Simulation summary

According to HSE06, a 2D sheet of InGaSeTe has a calculated E_g of 1.2 eV. According to HSE06@PBE, ordered CaSe0.5Te0.5 (R3m) has a calculated E_g of 3.2 eV. At the HSE06 level, a (10-10) film of CrTe (about 10 Å thick, with Se for the outermost Te) shows a calculated E_g of 0.0 eV. At the HSE06 level, a 2D sheet of Mg3Br4Cl2 shows a calculated E_g of 6.5 eV. At the PBEsol level, K4PbI6 (Pbam) shows a calculated E_g of 3.0 eV. According to PBE, Ta2O5 (C2/m) has a calculated E_g of 3.2 eV. In the lab, Ta2O5 (phase not stated) shows a band gap of 3.85 eV (crystalline). According to r2SCAN+rVV10, a 2D sheet of mackinawite (FeS) (P4/nmm) (1 layer) has a calculated E_g of 0.0 eV. In experiments on bulk FeS (phase not stated), the band gap is 0.1 eV. At the HSE06@PBE level, the (010) surface of ordered Hf0.5Zr0.5O2 (Pc) (15.1 Å film) shows a calculated E_g of 5.3 eV.